[PBEsol + transition-state theory with r2SCAN vibrations] RhSi in Pnma, Rh excess of 0.2 at.% (remark: the same calculation in r2SCAN missed its lab check on diffusion in compounds; a lower path may exist): Ea of the net-transport (non-tracer) diffusivity of Rh along a at 300 °C = 1.80 eV, log₁₀ of the a-axis Rh diffusivity for net mass transport (not the tracer diffusivity) in cm²/s at 100 °C = -30.4, log₁₀ of the a-axis Rh diffusivity for net mass transport (not the tracer diffusivity) in cm²/s at 300 °C = -21.9, log₁₀ of the a-axis Rh diffusivity for net mass transport (not the tracer diffusivity) in cm²/s at 400 °C = -19.5